First-principles data

## Bi1 Cs1 Mg1(0 0 1) surface (Pnma, #62)
r²SCAN+rVV10 results
surface energy γ: 0.4 J m⁻²

## Ac1 Ge2 Tc2 (I4/mmm, #139)
DFT (r2SCAN) results
remark: the magnetic order is undecided
maximum local magnetic moment: 0.96 μ_B
magnetization: 0.25 T
absolute DOS spin polarization at E_F: 28 %
energy of the lowest non-ferromagnetic order relative to the ferromagnetic state: 3 meV per magnetic atom

## C2 Ga2 Ta3(01-13) surface (P-3m1, #164)
DFT (r2SCAN) results
surface energy γ: 1.7 J m⁻²

## Ac2 O2 Te1 (I4/mmm, #139)
r²SCAN+rVV10 results
K_0: 68 GPa

## Pd2 Te3 (R-3m, #166)
r²SCAN+rVV10 results
E_f: -0.3 eV per atom

## Mn11 Rh1 Se12 (C2/m, #12)
r²SCANh results
calculated E_g: 1.0 eV

## Ag8 Au1 Bi7 Cl48 Cs16(1 0 3) surface (I4/mmm, #139)
DFT (r2SCAN) results
remark: perhaps lowered by a distortion
surface energy γ: 0.2 J m⁻²

## Hf1 Hg2 Mn1 (P4/nmm, #129)
DFT (r2SCAN) results
mass density: 13.14 g/cm^3
energy relative to competing phases: 83 meV per atom
cohesion energy: 2.65 eV per atom
density of states at the Fermi level: 0.42 per eV per atom

## Ga40 Ho21 Sb2(0 0 1) surface (P-1, #2)
DFT (r2SCAN) results
H adsorption energy (r2SCAN): -0.37 eV

## 2H-NaTaS2
DFT (r2SCAN) results
mean atomic volume: 18 A^3/atom

## Cu1 Ga1 S1 Te1 (Cc, #9)
hybrid DFT (HSE06) results
calculated E_g: 1.6 eV

## La1 O4 Sr3 (P4/mmm, #123)
r²SCAN+rVV10 results
K_0: 107 GPa